famatinite Cu3SbS4 [I-42m] by DFT-LDA => DOS within ~0.2 eV of EF 0.208 states/eV per atom
monoclinic W6Ta [C2/m], -1.2% (001) biaxial strain by r2SCAN+SOC (remark: doubtful: the k-mesh, or the interpolation on it, may be too coarse) => DOS within ~0.2 eV of EF 0.350 states/eV per atom
orthorhombic CuS2 (copper disulphide) [Pnnm], ε_[100] = +1%, uniaxial by DFT (PBE) => DOS within ~0.2 eV of EF 0.446 states/eV per atom, energy relative to the unstrained structure 0.433 meV/atom, uniaxial tensile stress (negative in compression) 0.948 GPa
hcp hafnium metal [P63/mmc], (10-10) in-plane biaxial strain of +1.5%, no out-of-plane cell relaxation by DFT-LDA => DOS within ~0.2 eV of EF 0.848 states/eV per atom, Fermi velocity averaged over the Fermi surface 3.744 10⁵ m/s
monoclinic NbGaSe4 [P2/m], (100) in-plane biaxial strain of +1.6%, no out-of-plane cell relaxation by DFT (PBEsol) => DOS within ~0.2 eV of EF 0.378 states/eV per atom
trigonal ordered VS0.5Se1.5 [P3m1], +1% (0001) biaxial strain by DFT (PBE) => DOS within ~0.2 eV of EF 0.396 states/eV per atom, spin polarization P close to the Fermi level -35.95 %, max. atomic spin moment ms 0.810 Bohr magnetons
eta-InCu2, under an applied pressure of 6 GPa by DFT (PBEsol) => DOS within ~0.2 eV of EF 0.181 states/eV per atom
rock-salt LaO [Fm-3m] by DFT (PBEsol) => DOS within ~0.2 eV of EF 0.521 states/eV per atom
monoclinic AlZnRe2Mo2 [Cm] by DFT (PBE) => DOS within ~0.2 eV of EF 0.557 states/eV per atom
monoclinic PtPdSi2 [P21/m], -1.5% [010] uniaxial strain, lateral dimensions fixed by DFT (PBEsol) (remark: doubtful: the k-mesh, or the interpolation on it, may be too coarse) => DOS within ~0.2 eV of EF 0.240 states/eV per atom
L12 Rh3Zr by PW91 => DOS within ~0.2 eV of EF 0.917 states/eV per atom, Fermi velocity averaged over the Fermi surface 4.255 10⁵ m/s
tetragonal TeMoO6 [P4/mmm] by DFT (PBEsol) (remark: doubtful) => DOS within ~0.2 eV of EF 0.166 states/eV per atom
monoclinic Ti4CN3 [C2/m], +2% (010) biaxial strain by DFT (PBEsol) => DOS within ~0.2 eV of EF 0.384 states/eV per atom
bcc gold by DFT-LDA => DOS within ~0.2 eV of EF 0.296 states/eV per atom, Fermi velocity averaged over the Fermi surface 13.60 10⁵ m/s
ilmenite FeTiO3 [R-3], (0001) in-plane biaxial strain of +2.4%, no out-of-plane cell relaxation by DFT-LDA => DOS within ~0.2 eV of EF 0.395 states/eV per atom, spin polarization P close to the Fermi level -100 %, max. atomic spin moment ms 3.692 Bohr magnetons, energy relative to the unstrained structure 18.97 meV/atom, mean in-plane stress σ∥ (positive = tensile) 12.17 GPa [experimental value: unstrained FeTiO3 (R-3): ordered moment = 4 μB (for Fe, approximate, neutron diffraction)]
monoclinic WNbZr2C4 [C2/m] by DFT (PBEsol) => DOS within ~0.2 eV of EF 0.328 states/eV per atom
hexagonal MoTiS4 [P-6m2], cell parameters taken from WMoS4 by DFT (PBE) (remark: doubtful) => DOS within ~0.2 eV of EF 0.143 states/eV per atom
hexagonal LaGe2 (lanthanum digermanide) [P6/mmm] by DFT (PBEsol) => DOS within ~0.2 eV of EF 0.688 states/eV per atom, Fermi velocity averaged over the Fermi surface 5.432 10⁵ m/s
monoclinic Nb3HfSi3Ge [Pm], +1% [010] uniaxial strain, lateral dimensions fixed by WC => DOS within ~0.2 eV of EF 0.583 states/eV per atom
tetragonal VTaSe5 [I4mm], under an applied pressure of 1 GPa by DFT-LDA => DOS within ~0.2 eV of EF 0.658 states/eV per atom
orthorhombic MoCrN2 [Pmm2] by DFT (PBEsol) => DOS within ~0.2 eV of EF 0.608 states/eV per atom, Fermi velocity averaged over the Fermi surface 3.612 10⁵ m/s
RuNiGeSi [Pm], -3% biaxial strain in the (001) plane by DFT-LDA => DOS within ~0.2 eV of EF 0.344 states/eV per atom
WMoN2 [P-6m2] by BLYP => DOS within ~0.2 eV of EF 0.616 states/eV per atom, Fermi velocity averaged over the Fermi surface 5.615 10⁵ m/s
rhombohedral FeCo [R-3m] by optB88-vdW => DOS within ~0.2 eV of EF 1.203 states/eV per atom, Fermi velocity averaged over the Fermi surface 2.786 10⁵ m/s, spin polarization P close to the Fermi level -46.58 %, max. atomic spin moment ms 2.429 Bohr magnetons, energy difference ΔE with respect to the Amm2 phase 60.45 meV/atom [experimental value: FeCo (Pm-3m): ordered moment = 2.9 μB (for Fe)]